First-principles data

AlBNAs (space group No. 8), tin at the arsenic position, 11.1% Sn-doped, at a (101̄0) biaxial strain of -1.5% (ordered structure's axes); DFT (PBEsol); lattice parameter along the a axis: 5.705 Å; unit cell dimension b: 3.200 Å; lattice constant c: 5.686 Å; average bond length at the dopant site (3 nearest neighbors): 2.204 Å; ΔV_atom/V_atom: 0.752 %
Al₂PAs (space group No. 156); DFT-LDA; heat of formation: -0.52 eV atom⁻¹
Ni₃Al₄ (space group No. 12), (001) slab, film 4.5 angstroms in thickness; DFT (PBEsol); work function: 4.51 eV
RhNiAs (space group P4/nmm), (100) surface, 3.6 Å film; DFT (PBE) (remark: doubtful: it includes the strain energy of another functional's geometry); surface formation energy: 1.31 J/m2
SnSSe (space group No. 11); PBE+D3(BJ); lattice parameter along the a axis: 5.918 Å; unit cell dimension b: 3.752 Å; lattice constant c: 6.483 Å; volumetric mass density: 5.301 g cm⁻³; mean nearest-neighbor separation: 2.628 Å; β angle of the conventional unit cell: 90.54 °
WAlAs (space group I4mm), (110) surface, 11.6 Å film; optB88-vdW; work function: 4.33 eV
wurtzite CdS (space group P63mc), Au substituting for Cd, 1 in 18; DFT (r2SCAN); lattice parameter along the a axis: 4.139 Å; lattice constant c: 6.768 Å; average bond length at the dopant site (4 nearest neighbors): 2.522 Å; ΔV_atom/V_atom: -0.783 %
ScTaO₄ (space group No. 65); DFT (PBE); calculated largest energy gap near the Fermi level: 2.550 eV; calculated electronic gap between occupied and empty levels: 2.550 eV
L10 AuCu (space group No. 123); WC; DOS near EF (about ±0.2 eV): 0.310 states/eV per atom; Fermi velocity averaged over the Fermi surface: 10.83 10⁵ m/s
NaFeF₃ (space group No. 63); r²SCAN+rVV10; calculated largest energy gap near the Fermi level: 1.328 eV; calculated electronic gap between occupied and empty levels: 0.917 eV
InGaSe₂ (space group No. 186), freestanding sheet, 1L nanosheet; optB88-vdW (remark: doubtful); electron affinity χ: 4.49 eV
MoWSe₄ (space group No. 187), arsenic at the selenium position (next to 3 Mo), 1 in every 16 substituted; DFT-LDA (remark: doubtful: it includes the strain energy of another functional's geometry); energy of substitution: 1.43 eV